ScRhZn4 (111) [#216], terminated by 3 Zn, with Rh beneath, from the bulk band edges
functional: HSE06
electron affinity: 3.37 eV

K2Na3SiP3 [Pnma], (101) surface, ending in Na over P, from the bulk band edges
functional: r2SCAN+rVV10
electron affinity: 2.02 eV

ordered AgInTe0.5Se1.5 (110) [#5], Ag-terminated, with Se beneath, from the bulk band edges
functional: r2SCAN+rVV10
electron affinity: 4.94 eV

Fe(BF4)2 [C2/m], (100) surface, ending in half a plane of F over B, half a plane of F and 2 F, from the bulk band edges
functional: HSE06
electron affinity: 4.54 eV

beta-BaCu4S3 (100), BaCu4S3-terminated, with BaCu4S3 beneath, from the bulk band edges
functional: r²SCAN
electron affinity: 3.70 eV

Ga2AlAsTe3 (010) [#8], Ga2AlAsTe3-terminated, with Ga2AlAsTe3 beneath, from the bulk band edges
functional: r2SCAN+rVV10
electron affinity: 4.19 eV

Tl2PbGeS4 (100) [#14], Tl-terminated, with S beneath, from the bulk band edges
functional: r2SCAN+rVV10
electron affinity: 3.10 eV

Sr2Ca2P2O (101) [#139], CaO-terminated, with Sr beneath, from the bulk band edges
functional: HSE06
electron affinity: 0.90 eV